Simulation summary

Task: estimate the HSE06 result for F on C's site next to a vacancy of Si in 4H-SiC (P63mc) (4H polytype, charge +2, spin 3/2, on the hexagonal site of Si and the quasi-cubic site of C, about Cs symmetry, nucleus: C with 4 Si at 1.88 to 1.89 Å, 2.91 Å from the atom with the most spin, mean of 2 alike) (remark: a state with opposed spins is lower; not HSE06's ground state).
Answer: A(¹³C) principal value (smallest in magnitude) 4.83 MHz, principal ¹³C hyperfine coupling constant of intermediate magnitude 4.94 MHz, principal ¹³C hyperfine coupling constant of largest magnitude 9.57 MHz and core-polarization contribution to the ¹³C isotropic hyperfine coupling constant -1.50 MHz